At the DFT-r2SCAN level, YSeF [P4/nmm] shows a low-frequency dielectric constant of 16.7. According to PET-OMat-S (machine-learned potential), Hf2TiRh [P4/mmm] has a formation energy from the elements of -0.44 eV per atom. At the DFT-r2SCAN level, KAuO2 [Cmcm] (-1.5% biaxial strain in the (001) plane) shows a low-frequency dielectric constant of 5.8. At the DFT-HSE06 level, AuAlS$_{2}$ [C2/c] (-1.5% biaxial strain in the (001) plane) shows a calculated minimum direct band gap of 2.058 eV. At the PET-MAD-S 1.6 (machine-learned potential) level, LaHS$_{2}$ [P2$_{1}$/m] shows a formation energy from the elements of -1.67 eV per atom. At the DFT-r2SCAN level, YSc$_{4}$InN$_{6}$ [P$\bar{3}$m1] shows a cell volume per atom of 12.2 A^3/atom. According to HSE03, Sc2CuIn [P4/mmm] (at 1 GPa) has a cell volume per atom of 19.7 A^3/atom. According to DFT-HSE06, Ni4In5Sn3 [P-43m] has a bulk modulus of 95 GPa.